Task: estimate the ωB97X-D3(BJ) result for the exchange reaction NbF$_{5}$(g) + AlH$_{3}$(g) → NbHF$_{4}$(g) + AlH$_{2}$F(g).
Answer: new Nb–H bond length in the first product 1.73 angstrom, Mayer bond order of the new Nb-H bond in the first product 0.96, Hirshfeld partial charge on the Nb atom of the first product 1.05 e, newly formed Al–F bond distance in product 2 1.66 angstrom, second-product Mayer bond order for the newly created Al–F bond 1.08 and Hirshfeld charge of the aluminum atom in the second product 0.61 e

Q: What does ωB97X-D3(BJ) give for the exchange reaction NbCl$_{5}$(g) + SiH(CH$_{3}$)$_{3}$(g) → NbHCl$_{4}$(g) + SiCl(CH$_{3}$)$_{3}$(g)?
A: The new Nb–H bond length in the first product is 1.70 angstrom, the Mayer bond order of the new Nb-H bond in the first product is 0.95, the Hirshfeld partial charge on the Nb atom of the first product is 0.70 e, the newly formed Si–Cl bond distance in product 2 is 2.08 angstrom, the second-product Mayer bond order for the newly created Si–Cl bond is 1.09 and the Hirshfeld charge of the silicon atom in the second product is 0.39 e.

Task: estimate the ωB97X-D3(BJ) result for the exchange reaction NbCl$_{5}$(g) + BH$_{3}$(g) → NbHCl$_{4}$(g) + BH$_{2}$Cl(g).
Answer: new Nb–H bond length in the first product 1.70 angstrom, Mayer bond order of the new Nb-H bond in the first product 0.95 and Hirshfeld partial charge on the Nb atom of the first product 0.70 e

Task: estimate the ωB97X-D3(BJ) result for gaseous NbH4 (name: niobium tetrahydride).
Answer: centre-to-ligand Nb–H distance 1.760 angstrom, H-Nb-H bond angle (min.) 105 degrees and θ$_{max}$(H–Nb–H) 112 degrees